{"compound": "amorphous indium gallium zinc oxide with an atomic ratio of In:Ga:Zn = 2:3:1", "system": "O atom (bonded to 1 In and 2 Ga at 1.88 to 2.13 Å), defect-free, quenched sample 5", "method": "HSE06 on r²SCAN geometries", "remark": "such values missed their lab check; a learned potential made the glass", "quadrupole coupling C_Q of ¹⁷O [MHz]": 6.18}
{"compound": "amorphous indium gallium zinc oxide with an atomic ratio of In:Ga:Zn = 1:1:2", "system": "O atom (bonded to 2 In and 2 Ga; 3.09 Å from the defect) at an O vacancy with one H 3.1 Å away (charge -1; as H on metal; the missing O was bonded to 2 Ga and 1 Zn; the metals nearest to the vacant site are In at 1.8 Å, Zn at 2.1 Å, Ga at 2.7 Å, In at 3.0 Å and Ga at 3.1 Å)", "method": "LAK on r²SCAN geometries", "remark": "such values missed their lab check; a learned potential made the glass; it may ionize in a larger cell; metals trap two of the electrons, and in HSE06 such forms are almost never as stable as charge +1", "quadrupole coupling C_Q of ¹⁷O [MHz]": 1.57}
{"compound": "low-density amorphous InGaZnO4 (5.24 g/cm³)", "system": "O atom (bonded to 2 In and 2 Zn; 2.85 Å from the defect) at interstitial H (charge +1; as a hydroxyl; nearest metals Ga at 2.4 Å, In at 2.6 Å, Zn at 2.7 Å, Ga at 2.9 Å and Zn at 3.4 Å)", "method": "LAK on r²SCAN geometries", "remark": "such values missed their lab check; a learned potential made the glass", "quadrupole coupling C_Q of ¹⁷O [MHz]": -1.83}
{"compound": "amorphous Ga-Zn-O with Ga:Zn = 1:1", "system": "O atom (bonded to 3 Ga and 1 Zn at 1.92 to 2.10 Å), defect-free, quenched sample 3", "method": "r²SCAN", "remark": "such values missed their lab check; a learned potential made the glass", "quadrupole coupling C_Q of ¹⁷O [MHz]": -3.04, "field-gradient asymmetry η": 0.54}
{"compound": "amorphous indium gallium zinc oxide with an atomic ratio of In:Ga:Zn = 3:1:2", "system": "O atom (bonded to 3 In and 1 Zn; 3.37 Å from the defect) at an O vacancy (charge 0; the missing O was bonded to 1 In and 2 Zn; nearest metals Zn at 1.7 Å, Zn at 1.8 Å, In at 1.8 Å, In at 3.2 Å and Ga at 3.5 Å)", "method": "r²SCAN", "remark": "such values missed their lab check; a learned potential made the glass", "quadrupole coupling C_Q of ¹⁷O [MHz]": 1.89, "field-gradient asymmetry η": 0.25}
{"compound": "amorphous Ga-Zn oxide (Ga:Zn = 2:1)", "system": "O atom (bonded to 2 Ga and 1 Zn; 2.87 Å from the defect) at an O vacancy (charge 0; the missing O was bonded to 2 Ga and 1 Zn; nearest metals Ga at 1.5 Å, Ga at 1.5 Å, Zn at 2.3 Å, Ga at 2.9 Å and Ga at 3.3 Å)", "method": "HSE06 on r²SCAN geometries", "remark": "such values missed their lab check; a learned potential made the glass", "quadrupole coupling C_Q of ¹⁷O [MHz]": 5.29}
{"compound": "Ga2O3 with an amorphous structure", "system": "O atom (bonded to 3 Ga; 3.04 Å from the defect) at an O vacancy (charge 0; the missing O was bonded to 3 Ga; nearest metals Ga at 1.4 Å, Ga at 1.7 Å, Ga at 2.3 Å, Ga at 3.0 Å and Ga at 3.6 Å)", "method": "LAK on r²SCAN geometries", "remark": "such values missed their lab check; a learned potential made the glass", "quadrupole coupling C_Q of ¹⁷O [MHz]": 5.77}
{"compound": "amorphous In-Ga-O with In:Ga = 1:2", "system": "O atom (bonded to 3 Ga; 3.21 Å from the defect) at an O vacancy holding two H (charge +2; as one H on metal and a hydroxyl; the missing O was bonded to 2 In and 1 Ga; nearest metals Ga at 1.9 Å, In at 2.7 Å, Ga at 3.0 Å, Ga at 3.2 Å and In at 3.4 Å)", "method": "HSE06 on r²SCAN geometries", "remark": "such values missed their lab check; a learned potential made the glass", "quadrupole coupling C_Q of ¹⁷O [MHz]": 6.36}
{"compound": "amorphous indium gallium zinc oxide with an atomic ratio of In:Ga:Zn = 2:1:2", "system": "O atom (of a hydroxyl; neighbours Zn at 1.92 Å (which has 4 O), In at 2.46 Å (4 O), In at 2.59 Å (6 O); H at 0.992 Å; 0.99 Å from the defect) at interstitial H (charge -1; as a hydroxyl; nearest metals Zn at 2.5 Å, In at 2.8 Å, In at 3.0 Å, In at 3.1 Å and Zn at 3.2 Å)", "method": "r²SCAN", "remark": "such values missed their lab check; a learned potential made the glass; metals trap two of the electrons, and in HSE06 such forms are almost never as stable as charge +1", "quadrupole coupling C_Q of ¹⁷O [MHz]": -4.41, "field-gradient asymmetry η": 0.82}
{"compound": "amorphous In-Ga-Zn oxide (In:Ga:Zn = 2:1:3)", "system": "O atom (bonded to 1 In, 1 Ga and 3 Zn at 1.90 to 2.50 Å), defect-free, quenched sample 4", "method": "HSE06 on r²SCAN geometries", "remark": "such values missed their lab check; a learned potential made the glass", "quadrupole coupling C_Q of ¹⁷O [MHz]": 3.57}
{"compound": "amorphous In-Zn oxide (In:Zn = 5:1)", "system": "O atom (bonded to 4 In at 2.08 to 2.21 Å), defect-free, quenched sample 7", "method": "HSE06 on r²SCAN geometries", "remark": "such values missed their lab check; a learned potential made the glass", "quadrupole coupling C_Q of ¹⁷O [MHz]": -1.65}
{"compound": "amorphous In-Zn-O with In:Zn = 2:1", "system": "O atom (bonded to 2 In and 2 Zn; 3.15 Å from the defect) at an O vacancy holding two H (charge +2; as one H on metal and a hydroxyl; the missing O was bonded to 4 In; nearest metals In at 2.1 Å, In at 2.3 Å, In at 2.3 Å, In at 2.7 Å and Zn at 3.7 Å)", "method": "LAK on r²SCAN geometries", "remark": "such values missed their lab check; a learned potential made the glass", "quadrupole coupling C_Q of ¹⁷O [MHz]": 1.74}
{"compound": "amorphous In-Ga-Zn oxide (In:Ga:Zn = 3:2:1)", "system": "O atom (bonded to 2 In, 1 Ga and 1 Zn; 3.40 Å from the defect) at an O vacancy holding two H (charge 0; as two H on metals; the missing O was bonded to 2 In and 2 Ga; nearest metals Ga at 1.6 Å, Ga at 1.9 Å, In at 2.9 Å, In at 3.4 Å and In at 3.5 Å)", "method": "r²SCAN", "remark": "such values missed their lab check; a learned potential made the glass; includes a lasting rearrangement of the glass", "quadrupole coupling C_Q of ¹⁷O [MHz]": 1.94, "field-gradient asymmetry η": 0.86}
{"compound": "amorphous indium gallium zinc oxide with an atomic ratio of In:Ga:Zn = 1:3:2", "system": "O atom (bonded to 2 Ga and 2 Zn at 1.83 to 2.11 Å), defect-free, quenched sample 6", "method": "r²SCAN", "remark": "such values missed their lab check; a learned potential made the glass", "quadrupole coupling C_Q of ¹⁷O [MHz]": 4.08, "field-gradient asymmetry η": 0.81}
{"compound": "amorphous In-Zn-O with In:Zn = 1:2", "system": "O atom (bonded to 1 In and 3 Zn; 3.62 Å from the defect) at an O vacancy holding one H (charge -1; as H on metal; the missing O was bonded to 4 Zn; nearest metals Zn at 1.6 Å, Zn at 1.6 Å, Zn at 1.8 Å, Zn at 2.1 Å and Zn at 3.3 Å)", "method": "LAK on r²SCAN geometries", "remark": "such values missed their lab check; a learned potential made the glass; it may ionize in a larger cell; metals trap two of the electrons, and in HSE06 such forms are almost never as stable as charge +1", "quadrupole coupling C_Q of ¹⁷O [MHz]": 2.74}
{"compound": "amorphous In-Ga-Zn oxide (In:Ga:Zn = 2:1:1)", "system": "O atom (bonded to 3 In and 1 Ga; 2.92 Å from the defect) at interstitial H (charge -1; as H on metal; nearest metals In at 1.8 Å, Ga at 1.9 Å, Ga at 2.7 Å, Ga at 3.2 Å and In at 3.2 Å)", "method": "r²SCAN", "remark": "such values missed their lab check; a learned potential made the glass; the structure isn't a minimum in HSE06; usually not the lowest form at this charge; includes a lasting rearrangement of the glass; the sign means little, as η is near 1", "quadrupole coupling C_Q of ¹⁷O [MHz]": -1.26, "field-gradient asymmetry η": 0.95}